Simulation summary

* amorphous Ga-Zn oxide (Ga:Zn = 1:1), Zn atom (bonded to 4 O; to 3 O without the defect; 3.39 Å from the defect) at interstitial H (charge +1; as a hydroxyl; nearest metals Zn at 2.3 Å, Ga at 2.6 Å, Ga at 2.6 Å, Zn at 2.6 Å and Zn at 2.7 Å): DFT-r2SCAN (remark: such values missed their lab check; a learned potential made the glass) C_Q (e²qQ/h) of ⁶⁷Zn 44.9 MHz, quadrupolar asymmetry parameter ηQ 0.25